First-principles data

According to transition-state theory on optB88-vdW//r2SCAN+rVV10 (no better than guessing on published processes), the initial uptake of bis(cyclopentadienyl)ruthenium with no inhibitor on bare Ru(0001) versus amorphous SiO2 with 4.1 F per nm² (precursor at 10 Pa) (remark: r2SCAN+rVV10 missed its lab check on sticking probabilities; first steps on ideal surfaces, not a film's selectivity; one patch of a glass that a learned potential made; the limits are for a further step that takes 1 s or no time; the slab has a lower form; this approach missed its lab check on selectivity; uptake on Ru(0001) may be too high) has a lower limit of log10 of the uptake rate on Ru(0001) over that on fluorinated SiO2 (150 °C) of 33.7, a lower limit of log10 of the uptake rate on Ru(0001) over that on fluorinated SiO2 (250 °C) of 27.9, a lower limit of log10 of the uptake rate on Ru(0001) over that on fluorinated SiO2 (350 °C) of 24.0, a upper limit of log10 of the uptake rate on Ru(0001) over that on fluorinated SiO2 (150 °C) of 44.7, a upper limit of log10 of the uptake rate on Ru(0001) over that on fluorinated SiO2 (250 °C) of 39.2 and a upper limit of log10 of the uptake rate on Ru(0001) over that on fluorinated SiO2 (350 °C) of 35.5.